Task: estimate the r2SCAN meta-GGA result for a (21-31)-oriented Mn₃YB₂ surface (#191).
Answer: γ_surf 2.13 J m⁻²

Task: estimate the GW (G₀W₀@r²SCAN) result for kappa-aluminum(III) oxide (start: r²SCAN).
Answer: calculated electronic band gap 8.56 eV
Experimentally, Al2O3 (phase not stated) has a band gap of 8.7 eV.

Q: What does HSE06 hybrid DFT give for CdCu₂O₂ (#116)?
A: The calculated minimum direct band gap is 0.94 eV.

Q: What does r2SCAN meta-GGA give for SnSr₃O₄ (#57)?
A: The density ρ is 5.36 g/cm^3, the energy above the lowest-energy combination of other phases is 72 meV atom⁻¹ and the E_coh is 5.07 eV atom⁻¹.

Q: What does r2SCAN meta-GGA give for ZrB₃ (#164)?
A: The density ρ is 5.18 g/cm^3, the energy above the lowest-energy combination of other phases is 127 meV atom⁻¹, the E_coh is 6.74 eV atom⁻¹ and the density of states at the Fermi energy is 0.10 per eV per atom.

Q: What does r2SCAN meta-GGA give for NiPt2Cd (P4/mmm)?
A: The modulus of rigidity is 65 GPa and the Young's modulus (Y) is 175 GPa.

Q: What does r²SCAN+rVV10 give for PdTaY₂S₆ (#14)?
A: The density ρ is 5.53 g/cm^3, the energy above the lowest-energy combination of other phases is 98 meV atom⁻¹, the E_coh is 5.57 eV atom⁻¹ and the density of states at the Fermi energy is 0.25 per eV per atom.

Task: estimate the r2SCAN meta-GGA result for RuScAg₂O₅ (#12).
Answer: density ρ 6.01 g/cm^3, energy above the lowest-energy combination of other phases 44 meV atom⁻¹ and E_coh 4.87 eV atom⁻¹

Task: estimate the r2SCAN meta-GGA result for AuPd₂Ni₂ (#164).
Answer: net magnetization 0.00 μB/atom

Task: estimate the r2SCAN meta-GGA result for Co₂Mn₃Ge₅ (#156).
Answer: density ρ 6.78 g/cm^3, energy above the lowest-energy combination of other phases 102 meV atom⁻¹, E_coh 3.93 eV atom⁻¹ and density of states at the Fermi energy 0.35 per eV per atom

Q: What does r2SCAN meta-GGA give for palladium(IV) oxide (#60)?
A: The ΔH_f is -0.43 eV atom⁻¹.

Task: estimate the r2SCAN meta-GGA result for WNbInN₄ (#8).
Answer: ΔH_f -0.51 eV atom⁻¹

Task: estimate the r2SCAN meta-GGA result for Cr₂NbC₂ (#166).
Answer: net magnetization 0.00 μB/atom

Task: estimate the r²SCAN+rVV10 result for WIn₄O₅ (#14).
Answer: density ρ 7.14 g/cm^3, energy above the lowest-energy combination of other phases 50 meV atom⁻¹, E_coh 4.87 eV atom⁻¹ and density of states at the Fermi energy 0.12 per eV per atom

Task: estimate the r2SCAN meta-GGA result for Y₂CaBaS₅ (#11).
Answer: average volume per atom 26.0 Å3/atom

Task: estimate the r2SCAN meta-GGA result for Ti₃ScN₅ (#63).
Answer: density ρ 4.67 g/cm^3, E_coh 6.34 eV atom⁻¹ and density of states at the Fermi energy 0.033 per eV per atom